DFT-r2SCAN gives tetragonal Zr2As (I4/mmm, No. 139) (remark: without LO-TO splitting) a highest Γ-point phonon frequency of 280 cm⁻¹. DFT-r2SCAN predicts that monoclinic LaHf2Cd3In6 (C2/m, No. 12) (on the lattice of LaHf2Zn3In6) (remark: without LO-TO splitting) has a highest Γ-point phonon frequency of 208 cm⁻¹. PET-OMat-S (machine-learned potential) gives rhombohedral MgCd3SeTe3 (R3m, No. 160) (+3.6% shear strain between [11-20] and [0001]) (remark: without LO-TO splitting) a highest Γ-point phonon frequency of 244 cm⁻¹. BEEF-vdW predicts that Pb2Zn2STe2Se (Pm) (remark: without LO-TO splitting) has a highest Γ-point phonon frequency of 248 cm⁻¹. SevenNet-l3i5+D3(BJ) (machine-learned potential) predicts that tetragonal ZrCl4 (I-42m, No. 121) (at 8 GPa) (remark: without LO-TO splitting) has a highest Γ-point phonon frequency of 431 cm⁻¹. rVV10 predicts that SeS (P1) (+3% biaxial strain in the (010) plane, other dimensions held) (remark: doubtful: it relaxed to a cell whose proportions differ from the given one's by over 8%; without LO-TO splitting) has a highest Γ-point phonon frequency of 383 cm⁻¹. DFT-PBEsol gives hexagonal TiPtSi (P63mc, No. 186) (remark: without LO-TO splitting) a highest Γ-point phonon frequency of 344 cm⁻¹. PET-MAD-S 1.6+D3(BJ) (machine-learned potential) predicts that rhombohedral H6O2ICl (R3m, No. 160) (-3% biaxial strain in the (0001) plane) (remark: without LO-TO splitting) has a highest Γ-point phonon frequency of 3010 cm⁻¹. DFT-HSE06 predicts that hexagonal Au3InSb (P-6m2, No. 187) (remark: without LO-TO splitting) has a highest Γ-point phonon frequency of 134 cm⁻¹. rVV10 gives monoclinic PtSnSeS2 (C2/m, No. 12) (remark: without LO-TO splitting) a highest Γ-point phonon frequency of 346 cm⁻¹. PET-OMat-S (machine-learned potential) gives tetragonal La2PtCuN (P4/mmm, No. 123) (remark: without LO-TO splitting) a highest Γ-point phonon frequency of 638 cm⁻¹. DFT-HSE06 gives OsGe (P213) (remark: without LO-TO splitting) a highest Γ-point phonon frequency of 318 cm⁻¹. DFT-PBEsol predicts that trigonal CaZn5As4 (P-3m1, No. 164) (remark: without LO-TO splitting) has a highest Γ-point phonon frequency of 213 cm⁻¹. PET-OMAD-S (machine-learned potential) gives hexagonal AgNb2B6 (P6/mmm, No. 191) (remark: without LO-TO splitting) a highest Γ-point phonon frequency of 860 cm⁻¹. PET-OMat-S (machine-learned potential) predicts that rhombohedral SrAg4Sb2 (R-3m, No. 166) (+1% uniaxial strain along [11-20]) (remark: without LO-TO splitting) has a highest Γ-point phonon frequency of 132 cm⁻¹. DFT (LDA) gives tetragonal Pt5Au (P4/mmm, No. 123) (remark: without LO-TO splitting) a highest Γ-point phonon frequency of 200 cm⁻¹.